Calculated properties

[r²SCAN] dangling bond of Si3≡Si• type near the Si(001)/HfSiO4 interface, 0.5 Å into the Si from interface 2, the lower (001) face of Si against HfSiO4, total charge 0, reaction: Si• + HCl → Si-Cl + H (remark: one path at one site in one model; a route with other bond changes is lower; the released atom ends up bonded, not free; only H's modes are counted; not checked against measurements): ZPE correction to E_a,fwd with ordinary hydrogen (protium) = -0.124 eV, ZPE(TS) − ZPE(initial state), D isotope = -0.088 eV, zero-point energy correction to the reverse barrier for hydrogen = -0.142 eV, zero-point shift of the backward barrier, ²H = -0.100 eV, reaction ZPE change, products minus reactants, with ¹H = 0.018 eV, ZPE(final state) − ZPE(initial state), D isotope = 0.012 eV
[r²SCAN] amorphous GaZnO_x (Ga/Zn = 2/1), Ga atom (bonded to 4 O; 2.69 Å from the defect) at interstitial H (charge -1; as a hydroxyl; nearest metals Ga at 2.4 Å, Ga at 2.4 Å, Ga at 2.7 Å, Zn at 2.8 Å and Ga at 3.1 Å) (remark: such values missed their lab check; a learned potential made the glass; metals trap two of the electrons; includes a lasting rearrangement of the glass): ⁷¹Ga C_Q = 9.2 MHz, η (EFG) = 0.75
[r²SCAN] amorphous InGaO_x (In/Ga = 1/2), O atom (bonded to 1 In and 2 Ga at 1.81 to 2.20 Å) (the lower in coupling of 2 such), quenched sample no. 6, free of defects (remark: such values missed their lab check; a learned potential made the glass): ¹⁷O C_Q = 5.08 MHz, η (EFG) = 0.89
[binary-encounter-Bethe (BEB) theory on G0W0 levels//ωB97X-D3(BJ)] gaseous Cu(hfac), name: (hexafluoroacetylacetonato)copper (remark: not checked against measurements): total electron-impact ionization cross section at 10 eV = 0.0468 Å², total electron-impact ionization cross section at 12 eV = 0.446 Å², total electron-impact ionization cross section at 15 eV = 1.36 Å², total electron-impact ionization cross section at 20 eV = 4.35 Å², total electron-impact ionization cross section at 30 eV = 10.7 Å², total electron-impact ionization cross section at 50 eV = 17.7 Å²